DFT results

1. β-trisilicon tetranitride, substitutional Os impurity at the Si site, net magnetization 0 μB (q = 0), 1 μB (q = -1): r²SCAN + one-dimensional multiphonon theory with HSE06 coupling (remark: the carrier changes its orbital on the way; from an extrapolated curve; depends on where the coupling is taken; such values missed their lab check badly, and real capture can be far faster) direct multiphonon-emission cross section for conduction-band electron capture at 300 K, q = 0 9.6e-20 cm²
2. monoclinic HfO2 [P21/c], Tc on Hf's site, net spin 3 μB at charge 0 and 2 μB at charge -1: HSE06 + one-dimensional multiphonon theory (remark: from an extrapolated curve; depends on where the coupling is taken; such values missed their lab check badly, and real capture can be far faster) direct multiphonon-emission cross section for conduction-band electron capture at 300 K, q = 0 1.2e-16 cm², direct multiphonon-emission cross section for conduction-band electron capture at 150 K, q = 0 8.3e-17 cm², direct multiphonon-emission cross section for conduction-band electron capture at 450 K, q = 0 2.4e-16 cm², electron capture coefficient Cn at 300 K by direct multiphonon capture, initial charge state 0 1.1e-09 cm³/s, Eσ for electron capture near 300 K, initial charge state q = 0 0.03 eV